Computed values

Calculations on Zr3GeO8 (I-42m) with crystal optics for second-harmonic generation (r2SCAN's bands, shifted to HSE06's gap) yield a shortest wavelength generated by phase-matched frequency doubling of 359 nm, a birefringence (λ = 1064 nm) of 0.076 and a Poynting-vector walk-off ρ (optimal PM direction, λ = 1064 nm) of 2.2 deg.